Computed values

ZnInGaO₄ [R3m], Be_Ga center, modeled as ordered, q = -1 defects at 1E20/cm³, 300 K, single-mode relaxation-time approximation, no phonon scattering by electrons or holes by r2SCAN + T-matrix and Boltzmann transport (remark: this method missed its lab check on dopants that give free carriers; the defect's scattering is probably a little low; the real, disordered material conducts heat much less well) => phonon mean free path at 50% cumulative thermal conductivity 220 nm